Calculated properties

At the DFT (r2SCAN) level, PuRbF6 (R-3, No. 148) shows a net spin moment of 0.38 Bohr magnetons per atom. At the r2SCAN+U level, VNiCa2O6 (P2_1/m, No. 11) shows a net spin moment of 0.10 Bohr magnetons per atom. At the DFT (r2SCAN) level, thiospinel FeCo2S4 shows a net spin moment of 0.00 Bohr magnetons per atom. At the r2SCAN+U level, MnNpF6 (Fm-3m) shows a net spin moment of 1.00 Bohr magnetons per atom. According to r2SCAN+U, SnCrAsO6 (P4_2nm, No. 102) has a net spin moment of 0.00 Bohr magnetons per atom. At the DFT (r2SCAN) level, BaPdO5As (C2/c, No. 15) shows a net spin moment of 0.00 Bohr magnetons per atom. At the DFT (r2SCAN) level, Hf3CaBa4O12 (Im-3m, No. 229) shows a net spin moment of 0.10 Bohr magnetons per atom. At the DFT (r2SCAN) level, GdS (gadolinium monosulfide) (Fm-3m, No. 225) shows a net spin moment of 0.00 Bohr magnetons per atom. At the DFT (r2SCAN) level, Co3Mg2Ge (P6_3/mmc, No. 194) shows a net spin moment of 0.00 Bohr magnetons per atom. At the DFT (r2SCAN) level, V4GeAsN2 (P-6m2, No. 187) shows a net spin moment of 0.05 Bohr magnetons per atom. At the DFT (r2SCAN) level, PuBi2Na3S6 (C2/m, No. 12) shows a net spin moment of 0.00 Bohr magnetons per atom. According to DFT (r2SCAN), SnMnSc2C (P4/mmm, No. 123) has a net spin moment of 0.00 Bohr magnetons per atom. According to DFT (r2SCAN), Mn8Fe3N8 (C2/m) has a net spin moment of 0.00 Bohr magnetons per atom. At the DFT (r2SCAN) level, RbNaRuO4 (P21/m) shows a net spin moment of 0.00 Bohr magnetons per atom. According to DFT (r2SCAN), AmTaN3 (Pnma) has a net spin moment of 1.00 Bohr magnetons per atom. According to DFT (r2SCAN), AuPdVTa (P4mm, No. 99) has a net spin moment of 0.00 Bohr magnetons per atom. According to DFT (r2SCAN), Rh2Cr (P6_3/mmc, No. 194) has a net spin moment of 0.00 Bohr magnetons per atom. According to r2SCAN+rVV10, IrCo3Se8 (C2/m, No. 12) has a net spin moment of 0.00 Bohr magnetons per atom. At the r2SCAN+U level, rhombohedral cobalt hexafluorozirconate shows a net spin moment of 0.00 Bohr magnetons per atom. At the DFT (r2SCAN) level, Ra3CaAm2O9 (P-3m1) shows a net spin moment of 0.00 Bohr magnetons per atom. According to DFT (r2SCAN), AgMg3Y4 (P4/mmm, No. 123) has a net spin moment of 0.09 Bohr magnetons per atom. According to DFT (r2SCAN), VRh3Ge2 (Imma) has a net spin moment of 0.00 Bohr magnetons per atom. At the r2SCAN+rVV10 level, CsNiPu2Se4 (Cmcm) shows a net spin moment of 1.12 Bohr magnetons per atom. At the DFT (r2SCAN) level, AlCr2W (Fm-3m, No. 225) shows a net spin moment of 0.75 Bohr magnetons per atom. At the DFT (r2SCAN) level, Fe2Y7Se2 (Imm2, No. 44) shows a net spin moment of 0.00 Bohr magnetons per atom. According to DFT (r2SCAN), GaRh2Sc6 (Immm, No. 71) has a net spin moment of 0.00 Bohr magnetons per atom. At the r2SCAN+U+rVV10 level, Mn3Cs6Cl14 (P3, No. 143) shows a net spin moment of 0.57 Bohr magnetons per atom. At the r2SCAN+U level, CuFe2P3O12 (C2/c, No. 15) shows a net spin moment of 0.45 Bohr magnetons per atom. According to r2SCAN+rVV10, ReBr4 (rhenium tetrabromide) (C2/m, No. 12) has a net spin moment of 0.00 Bohr magnetons per atom. According to r2SCAN+U+rVV10, MnZnCl4 (P2/m, No. 10) has a net spin moment of 0.00 Bohr magnetons per atom. According to DFT (r2SCAN), FeSrOSe (Pnma, No. 62) has a net spin moment of 0.00 Bohr magnetons per atom. At the DFT (r2SCAN) level, NaCuI3O9 (P-1, No. 2) shows a net spin moment of 0.00 Bohr magnetons per atom.